First-principles data

We ran GGA-PBEsol on TcMgF6 [R-3, No. 148] (under an applied pressure of 5 GPa) (remark: doubtful: the average over energy may be far from the value at the Fermi level itself, and can even change the other way) and found that its density of states within about 0.2 eV of the Fermi level is 1.924 states/eV per atom.

We ran r²SCAN on MgCa3 [Cmcm, No. 63] ([001] axis strained uniaxially by -0.75%) and found that its density of states within about 0.2 eV of the Fermi level is 1.065 states/eV per atom and its uniaxial stress, positive in tension is -0.144 GPa.

We ran PBEsol+SOC on TiW2S2Se2Te2 [P3m1, No. 156] and found that its density of states within about 0.2 eV of the Fermi level is 0.481 states/eV per atom, its largest spin moment on one atom is 0.127 μB and its largest orbital moment on one atom, in size is 0.060 μB.

We ran AM05 on Sn2AgAuCu [P3m1, No. 156] and found that its density of states within about 0.2 eV of the Fermi level is 0.404 states/eV per atom.

We ran LDA (VWN) on BiSb2Te4 [R-3m, No. 166] (remark: doubtful) and found that its density of states within about 0.2 eV of the Fermi level is 0.566 states/eV per atom.

We ran r²SCAN on GaCu2Mn [P4/mmm, No. 123] (remark: not the ground state) and found that its density of states within about 0.2 eV of the Fermi level is 0.501 states/eV per atom, its mean Fermi velocity is 6.140 10⁵ m/s, its spin polarisation near the Fermi level is -36.94 %, its largest spin moment on one atom is 3.782 μB and its energy relative to the Fm-3m structure is 46.97 meV/atom.

We ran AM05 on Mn2TaAl5Ti [Cm, No. 8] and found that its density of states within about 0.2 eV of the Fermi level is 0.697 states/eV per atom.

We ran MGGAC on UYO4 [P4/mmm, No. 123] (remark: doubtful) and found that its density of states within about 0.2 eV of the Fermi level is 0.142 states/eV per atom and its spin polarisation near the Fermi level is 100 %.